Formula	Space group	Method	Result
monoclinic Ga3MoZr	C2	GGA-PBEsol	calculated density 8.25 g/cc; D(EF) 0.49 per eV per atom
orthorhombic InAg2Ge	Pmma	r²SCAN	calculated density 8.35 g/cc; energy relative to the most stable decomposition products 40 meV per atom; cohesive energy of the solid 3.01 eV atom⁻¹; D(EF) 0.22 per eV per atom
monoclinic YLaCaPo4	Cm	r2SCAN+rVV10	calculated density 6.83 g/cc; energy relative to the most stable decomposition products 38 meV per atom; cohesive energy of the solid 4.41 eV atom⁻¹
rhombohedral Cu4IrMn3	R-3m	r²SCAN	calculated density 9.83 g/cc; energy relative to the most stable decomposition products 103 meV per atom; cohesive energy of the solid 4.13 eV atom⁻¹; D(EF) 0.42 per eV per atom
monoclinic AlIn2O4	P2/m	r²SCAN	calculated density 6.19 g/cc; energy relative to the most stable decomposition products 49 meV per atom; cohesive energy of the solid 5.06 eV atom⁻¹; D(EF) 0.03 per eV per atom
monoclinic WIrAg2O6	P21/m	r²SCAN	calculated density 8.58 g/cc; energy relative to the most stable decomposition products 113 meV per atom; cohesive energy of the solid 4.95 eV atom⁻¹
hexagonal WSnSe5	P63mc	r2SCAN+rVV10	calculated density 6.50 g/cc; energy relative to the most stable decomposition products 232 meV per atom; cohesive energy of the solid 3.85 eV atom⁻¹; D(EF) 0.11 per eV per atom
rhombohedral InYN2	R-3m	r²SCAN	calculated density 7.08 g/cc; energy relative to the most stable decomposition products 80 meV per atom; cohesive energy of the solid 4.97 eV atom⁻¹